{"compound": "Be3Zn3S5Se", "space_group": "P3m1", "system": "+2% biaxial strain in the (0001) plane, other dimensions held", "method": "HSE06+BSE", "n_BSE(589 nm)": 2.509}
{"compound": "CoB (cobalt monoboride)", "space_group": "Cmcm, #63", "measured": "CoB (Pnma): band gap = 0 eV (a metal, no gap)", "method": "HSE", "theoretical band gap E_g [eV]": 0.00}
{"compound": "K3InNb2O8", "space_group": "P-3m1, #164", "method": "r²SCAN", "mean atomic volume [Å^3/atom]": 16.6}
{"compound": "CaLuZn", "space_group": "I4mm", "method": "GGA-PBEsol", "mean atomic volume [Å^3/atom]": 25.7}
{"compound": "BaAl2ZrO6", "space_group": "P-3m1, #164", "method": "MACE-MPA-0 (machine-learned potential)", "mean atomic volume [Å^3/atom]": 13.2}
{"compound": "L12 Pt3Ag", "method": "optB88-vdW", "lowest zone-center optical phonon frequency (negative if imaginary) [cm-1]": 115.7}
{"compound": "anti-CdI2-type dititanium oxide", "method": "GGA-PBEsol", "density of states within about 0.2 eV of the Fermi energy [states/eV per atom]": 0.363, "average Fermi velocity [10⁵ m/s]": 3.699}
{"compound": "Ni5Sn", "space_group": "C2/m, #12", "method": "r²SCAN", "mean atomic volume [Å^3/atom]": 11.8}
{"compound": "NaAlPH", "space_group": "P6_3mc, #186", "system": "at 10 GPa", "method": "HSE", "theoretical band gap E_g [eV]": 2.73}
{"compound": "CuPt-ordered In0.5Al0.5P", "space_group": "R3m, #160", "system": "at 4 GPa", "measured": "In0.5Al0.5P (alloy, F-43m): electron mobility = 400 cm²/(V s) (1e+17 carriers per cm³, 300 K, n-type, Se-doped)", "method": "PBEsol on HSE06 bands + spin-orbit coupling", "μ_n (directional avg., T = 300 K) [cm2/V·s]": 342.0, "μ_n (⊥ c, T = 300 K) [cm2/V·s]": 316.7, "μ_e along c at 300 K [cm2/V·s]": 392.5, "μ_h (300 K, directional average) [cm2/V·s]": 199.8, "hole mobility within the (001) plane at 300 K [cm2/V·s]": 264.3}
{"compound": "LaHgHfBi3", "space_group": "P21/m", "method": "r²SCAN-L", "density of states within about 0.4 eV of the Fermi energy [states/eV per atom]": 0.382}
{"compound": "Ti3S2Se2Te2", "space_group": "P3m1, #156", "method": "DFT-LDA", "mean atomic volume [Å^3/atom]": 20.8}
{"compound": "ordered NI0.75Br0.25Cl", "space_group": "P-1, #2", "method": "PET-OMat-S+D3(BJ) (machine-learned potential)", "mean atomic volume [Å^3/atom]": 30.8}
{"compound": "Rb2ZnCl2Br2", "space_group": "I4/mmm, #139", "method": "DFT-LDA", "ΔE_f [eV atom⁻¹]": -1.79}
{"compound": "C2N2 (dicyanogen)", "space_group": "Pbca, #61", "system": "at 4 GPa", "method": "HSE06+D3", "mean atomic volume [Å^3/atom]": 13.2}
{"compound": "Ag2CdZrTe4", "space_group": "I-42m", "method": "PET-OMat-S (machine-learned potential)", "lowest zone-center optical phonon frequency (negative if imaginary) [cm-1]": 25.11}